Calculated properties

formula  case  theory  remark  result
B1 magnesium oxide  Mg-site Pd, charge 0, spin 1, about Oh symmetry, nucleus: Pd with 6 O at 2.20 Å, part of the defect and with the most spin  r²SCAN on HSE06 geometries  transition-metal guests' couplings missed their lab check; the orbital term is left out, and may be large  dipolar ¹⁰⁵Pd hyperfine coupling constant T (A∥ = A_iso + 2T) 0.00 MHz
Q³ α-cristobalite SiO₂(101) surface (4.9 SiOH nm⁻²)  band of the Hf-Cl stretch of Cl bonded to Hf (2 modes per cell) at the reacting site after the step O-HfCl3* + H2Se → O-HfCl2(SeH)* + HCl (earlier: HfCl4 binds at O-H and loses Cl as HCl), in-plane cell area of 1.6 nm²  rev-vdW-DF2  the product may have lower forms  mean bond distance of the stretching bonds 2.350 Å
Ga₂O₃ in the amorphous state  O atom (bonded to 3 Ga; 3.85 Å from the defect) (the lower in shift of 2 such) at an O vacancy (charge +2; the missing O was bonded to 3 Ga; nearest metals Ga at 1.7 Å, Ga at 2.1 Å, Ga at 2.8 Å, Ga at 3.1 Å and Ga at 3.6 Å)  r2SCAN  not checked against measurements; a learned potential made the glass; includes a lasting rearrangement of the glass; without the cell's charged background, about 0.2 eV higher per unit of positive charge; with the core hole its sign may differ  O 1s BE shift (initial state only) vs. mean O BE of the defect-free film -0.29 eV; initial-state O 1s core-level binding energy shift relative to the same atom in the defect-free structure 0.28 eV
reaction Si3H8* → SiH3SiH2* + SiH3* on Si-terminated C54-TiSi2(111) precovered with 3.9 (Cp) per nm²  in-plane cell area 1.82 nm²  harmonic transition-state theory on RPBE//rev-vdW-DF2  it may split as it lands; the layer has a lower arrangement that the search missed; the saddle has no imaginary mode on a rigid slab; the layer rearranges into a higher form than its reference, and a lower one may exist; DFT didn't follow the whole path; the reactant is unbound in this method, so this means little  log10 of the forward rate coefficient in s⁻¹ at 200 °C -27.7; log10 of the forward rate coefficient in s⁻¹ at 300 °C -21.2; log10 of the forward rate coefficient in s⁻¹ at 400 °C -16.6